Simulation summary

melt-quenched amorphous InGaZnO4 (quench rate 3 K/ps), O atom (of a hydroxyl; neighbours Zn at 1.97 Å (which has 4 O), Zn at 1.99 Å (5 O); H at 0.972 Å; 0.97 Å from the defect) at interstitial H (charge +1; as a hydroxyl; nearest metals Zn at 2.4 Å, Zn at 2.5 Å, In at 2.7 Å, Ga at 2.7 Å and Zn at 2.8 Å), 1 eV smearing, energy calibration from the experimental ZnO peak position
functional: r2SCAN with a full core hole
remark: such values missed their lab check; a learned potential made the glass; includes a lasting rearrangement of the glass
rising-edge energy at 0.25 Mb in the O K-edge absorption spectrum: 533.23 eV
O K-edge XAS centroid (528–548 eV): 539.41 eV
photon energy of the 1st of 3 absorption maxima at the oxygen K edge: 536.7 eV
O K-edge NEXAFS peak energy (2nd peak out of 3): 541.4 eV
oxygen K-edge NEXAFS peak position (3rd peak out of 3): 544.9 eV